Computed values

r²SCAN+rVV10 gives phosphorene on CdI2 a binding energy E_b of 13.2 meV/Å², an interface spacing of 3.65 angstrom and an interlayer dipole step of 0.0875 eV. r²SCAN+rVV10 predicts that ScSe(100) grown on Li2PdO2(001) has a shortest distance across the interface of 1.85 angstrom and a dipole potential step across the interface of -0.134 eV. r²SCAN+rVV10 gives Pm-3m Sc3InN(110) on P21/c LaTaO4(001), fit 2 a shortest distance across the interface of 2.01 angstrom and a dipole potential step across the interface of 0.485 eV. r2SCAN meta-GGA predicts that the interface between Mg and AlAs(001) has an interfacial energy σ of 0.0504 J/m2. r²SCAN+rVV10 predicts that PtTe(0001) grown on GaAs(110), coincidence cell 3 (remark: this method failed a lab check: work of separation) has an ideal work of separation of 0.300 J/m2. r²SCAN+rVV10 predicts that P-3m1 MgCl2(0001) on R-3m KTbS2(0001), fit 2 has an ideal work of separation of 0.136 J/m2, a shortest distance across the interface of 3.10 angstrom and a dipole potential step across the interface of 0.215 eV. r²SCAN+rVV10 with HSE06 band edges gives the MgO(110)–Ir(111) interface a Schottky barrier height for electrons of 3.37 eV. r²SCAN+rVV10 with HSE06 band edges predicts that Ru(0001) on a BaHBr(001) substrate (remark: this method failed a lab check: a barrier's change between two metals on one substrate) has a Schottky barrier height for electrons of 1.86 eV and a Schottky barrier height for holes of 2.22 eV.